Y₂In₅Ge (Pmmm) by r2SCAN -> Im ε_inter at ħω = 3 eV 10, Im ε_inter at ħω = 5 eV 6.7
WNi₆Ir (Fmmm) by r2SCAN -> Im ε_inter at ħω = 0.5 eV 139, Im ε_inter at ħω = 0.75 eV 111, Im ε_inter at ħω = 1 eV 82, Im ε_inter at ħω = 1.25 eV 56, Im ε_inter at ħω = 1.5 eV 44, Im ε_inter at ħω = 2 eV 32
Rb₃SnSb₃ (Cm) by r²SCAN+rVV10 -> Im ε_inter at ħω = 3 eV 14, Im ε_inter at ħω = 5 eV 5.5
Zr₃PtC (Imma) by r2SCAN -> Im ε_inter at ħω = 0.5 eV 32, Im ε_inter at ħω = 0.75 eV 26, Im ε_inter at ħω = 1 eV 24, Im ε_inter at ħω = 1.25 eV 27, Im ε_inter at ħω = 1.5 eV 24, Im ε_inter at ħω = 2 eV 16
TiNbSnC (P3̄m1) by r2SCAN -> Im ε_inter at ħω = 0.5 eV 54, Im ε_inter at ħω = 0.75 eV 48, Im ε_inter at ħω = 1 eV 38, Im ε_inter at ħω = 1.25 eV 24, Im ε_inter at ħω = 1.5 eV 21, Im ε_inter at ħω = 2 eV 14
La₃Pt₈Ga₃ (C2/m) by r2SCAN -> Im ε_inter at ħω = 0.5 eV 81, Im ε_inter at ħω = 0.75 eV 51, Im ε_inter at ħω = 1 eV 41, Im ε_inter at ħω = 1.25 eV 35, Im ε_inter at ħω = 1.5 eV 25, Im ε_inter at ħω = 2 eV 20
Ag₂Zn₇Ga₂ (C2/m) by r2SCAN -> Im ε_inter at ħω = 3 eV 13, Im ε_inter at ħω = 5 eV 2.3
LaNi₂Ge₂ (I4/mmm) by r2SCAN -> Im ε_inter at ħω = 3 eV 9.2, Im ε_inter at ħω = 5 eV 11
ThNbC₂ (Pnma) by r2SCAN -> Im ε_inter at ħω = 0.5 eV 42, Im ε_inter at ħω = 0.75 eV 32, Im ε_inter at ħω = 1 eV 19, Im ε_inter at ħω = 1.25 eV 18, Im ε_inter at ħω = 1.5 eV 16, Im ε_inter at ħω = 2 eV 16
LaPd6Sb4 (P-6m2) by r2SCAN -> Im ε_inter at ħω = 3 eV 11, Im ε_inter at ħω = 5 eV 7.5
NbZn₂ (P6₃/mmc) by r2SCAN -> Im ε_inter at ħω = 0.5 eV 66, Im ε_inter at ħω = 0.75 eV 46, Im ε_inter at ħω = 1 eV 45, Im ε_inter at ħω = 1.25 eV 44, Im ε_inter at ħω = 1.5 eV 38, Im ε_inter at ħω = 2 eV 19
Nb₁₅Mo (Cmmm) by r2SCAN -> Im ε_inter at ħω = 3 eV 19, Im ε_inter at ħω = 5 eV 21
LaCr₂P₂ (I4/mmm) by r2SCAN -> Im ε_inter at ħω = 0.5 eV 22, Im ε_inter at ħω = 0.75 eV 21, Im ε_inter at ħω = 1 eV 22, Im ε_inter at ħω = 1.25 eV 17, Im ε_inter at ħω = 1.5 eV 16, Im ε_inter at ħω = 2 eV 17
In6Bi (R-3) by r2SCAN -> Im ε_inter at ħω = 3 eV 6.4, Im ε_inter at ħω = 5 eV 1.6
Ca₄CuZn₃ (Pmm2) by r2SCAN -> Im ε_inter at ħω = 3 eV 3.2, Im ε_inter at ħω = 5 eV 3.1
CaPdZnSn₂ (I4̄m2) by r2SCAN -> Im ε_inter at ħω = 0.5 eV 27, Im ε_inter at ħω = 0.75 eV 24, Im ε_inter at ħω = 1 eV 19, Im ε_inter at ħω = 1.25 eV 12, Im ε_inter at ħω = 1.5 eV 11, Im ε_inter at ħω = 2 eV 13
Y₃O₂N (Pnma) by r2SCAN -> Im ε_inter at ħω = 3 eV 0.50, Im ε_inter at ħω = 5 eV 2.2
ErNiIn (P-62m) by r2SCAN -> Im ε_inter at ħω = 0.5 eV 36, Im ε_inter at ħω = 0.75 eV 33, Im ε_inter at ħω = 1 eV 35, Im ε_inter at ħω = 1.25 eV 22, Im ε_inter at ħω = 1.5 eV 19, Im ε_inter at ħω = 2 eV 17
Sr2PtZn2 (C2/m) by r2SCAN -> Im ε_inter at ħω = 0.5 eV 85, Im ε_inter at ħω = 0.75 eV 44, Im ε_inter at ħω = 1 eV 31, Im ε_inter at ħω = 1.25 eV 18, Im ε_inter at ħω = 1.5 eV 13, Im ε_inter at ħω = 2 eV 10
Sc₂RhPt₃Si₄ (P4̄m2) by r2SCAN -> Im ε_inter at ħω = 0.5 eV 30, Im ε_inter at ħω = 0.75 eV 17, Im ε_inter at ħω = 1 eV 17, Im ε_inter at ħω = 1.25 eV 23, Im ε_inter at ħω = 1.5 eV 21, Im ε_inter at ħω = 2 eV 15
alpha-ZrPt by r2SCAN -> Im ε_inter at ħω = 0.5 eV 55, Im ε_inter at ħω = 0.75 eV 54, Im ε_inter at ħω = 1 eV 43, Im ε_inter at ħω = 1.25 eV 30, Im ε_inter at ħω = 1.5 eV 23, Im ε_inter at ħω = 2 eV 16
Y₄Sb₂AsTe (P2/m) by r²SCAN+rVV10 -> Im ε_inter at ħω = 3 eV 10, Im ε_inter at ħω = 5 eV 10
Ni₂ZrGe (Cmcm) by r2SCAN -> Im ε_inter at ħω = 0.5 eV 40, Im ε_inter at ħω = 0.75 eV 30, Im ε_inter at ħω = 1 eV 25, Im ε_inter at ħω = 1.25 eV 31, Im ε_inter at ħω = 1.5 eV 31, Im ε_inter at ħω = 2 eV 23
Ni9InGe2 (P4/mmm) by r2SCAN -> Im ε_inter at ħω = 3 eV 9.0, Im ε_inter at ħω = 5 eV 8.6